DFT results

Mg2HfGeO6 [R3], +1.2% uniaxial strain along [0001]
functional: r2SCAN
cell volume per atom: 10.5 A^3/atom

TiTa2S2Se4 [P3m1]
functional: rMS-RPBEl
reflectance at 589 nm: 25.77 %
refractive index at 589 nm: 2.942
optical extinction coefficient at a wavelength of 589 nm: 0.560
refractive index at 193 nm: 1.783
optical extinction coefficient at a wavelength of 193 nm: 2.030

C3H20N4O10 [Fmm2]
functional: LDA
remark: doubtful: it includes the strain energy of another functional's geometry
ΔEf: -1.17 eV per atom

Fe9Mo3Co2 intermetallic [Amm2]
functional: PBEsol
electronic DOS in a window of about ±0.4 eV centered on the Fermi energy: 1.074 states/eV per atom
near-EF spin polarization: -16.23 %
largest single-site spin moment (m_max): 2.487 μB